Simulation summary

Compound & Space group & Theory & Result \\
\hline
Ca2AgH6 & I4/mmm, #139 & DFT (r2SCAN) & net magnetic moment 0.00 μB per atom \\
LaO(IO3) & P2_1/c, #14 & r2SCAN+rVV10 & density 5.94 g/cm³; energy above competing phases 55 meV/atom; cohesive energy 4.72 eV/atom \\